Zr on the Nb site (Zr_{Nb}) in Sr2NbO4 [I4/mmm] (1 of 5 replaced) was studied in BEEF-vdW, where its D(E) averaged from about 0.4 eV below to about 0.4 eV above E_F equals 0.310 states/eV per atom.
Within r2SCAN+SOC, Pb on the Ca site (Pb_{Ca}) in antiperovskite Ca3TlN (1 of 24 replaced) is found to have a D(E) averaged from about 0.4 eV below to about 0.4 eV above E_F of 0.565 states/eV per atom.
Within r2SCAN meta-GGA, V8Pd [I4/mmm] is found to have a D(E) averaged from about 0.4 eV below to about 0.4 eV above E_F of 1.081 states/eV per atom.
Bi substituting for Ta in 2H-TaS2 [P63/mmc] (12.5% Bi) was studied in rVV10 (remark: doubtful: the cells may differ in a second way, such as a distortion that only some of them made, so their differences needn't come from the stated change), where its D(E) averaged from about 0.4 eV below to about 0.4 eV above E_F equals 0.532 states/eV per atom.
Within DFT (PBEsol), Zn on the Au site (Zn_{Au}) in Pt3Au [Cmmm] (1 of 8 replaced) is found to have a D(E) averaged from about 0.4 eV below to about 0.4 eV above E_F of 1.065 states/eV per atom.
Within DFT (PBEsol), Li on the Au site (Li_{Au}) (next to 12 Pd) in Pd8Au3 [C2/m] (1 of 9 replaced) is found to have a D(E) averaged from about 0.4 eV below to about 0.4 eV above E_F of 1.343 states/eV per atom.
Within r2SCAN+SOC, Ta2Si [I4/mcm] is found to have a D(E) averaged from about 0.4 eV below to about 0.4 eV above E_F of 0.490 states/eV per atom.
Within WC, Si on the Ga site (Si_{Ga}) (site 1 of 3) in Ca3Ga5 [P2_1/m] (1 of 20 replaced) is found to have a D(E) averaged from about 0.4 eV below to about 0.4 eV above E_F of 0.322 states/eV per atom.
Within HSE06 hybrid DFT, Ti3TaC2N2 [R-3m] is found to have a D(E) averaged from about 0.4 eV below to about 0.4 eV above E_F of 0.294 states/eV per atom.
Within HSE06 hybrid DFT, Ga on the In site (Ga_{In}) (next to 12 In) in YIn7 [Fm-3m] (1 of 28 replaced) is found to have a D(E) averaged from about 0.4 eV below to about 0.4 eV above E_F of 0.417 states/eV per atom.
K on the La site (K_{La}) (3-fold site) in La5Pt2Sn [Fmmm] (1 of 20 replaced) was studied in r2SCAN meta-GGA, where its D(E) averaged from about 0.4 eV below to about 0.4 eV above E_F equals 0.926 states/eV per atom.
Within rev-vdW-DF2, MgSc4C2S [P-6m2] is found to have a D(E) averaged from about 0.4 eV below to about 0.4 eV above E_F of 0.500 states/eV per atom.
A neutral Ni antisite on the Si site (Ni_{Si}) in Ca3Ni4Si4 [I-43m] (33 atoms per supercell) was studied in DFT-LDA (remark: doubtful: the average over energy may be far from the value at the Fermi level itself, and can even change the other way), where its D(E) averaged from about 0.4 eV below to about 0.4 eV above E_F equals 0.605 states/eV per atom.
Within DFT-LDA, a neutral Sc-on-Sb antisite (site 1 of 3) in Sc4Sb3Se [Pmm2] (32-atom cell) is found to have a D(E) averaged from about 0.4 eV below to about 0.4 eV above E_F of 0.666 states/eV per atom.
Within GFN1-xTB (tight binding), SnGe14C [P3m1] is found to have a D(E) averaged from about 0.4 eV below to about 0.4 eV above E_F of 0.146 states/eV per atom.
Be substituting for Al (next to 3 C) in Al8C3N4 [R-3m] (1 in 24) was studied in r2SCAN meta-GGA, where its D(E) averaged from about 0.4 eV below to about 0.4 eV above E_F equals 0.108 states/eV per atom.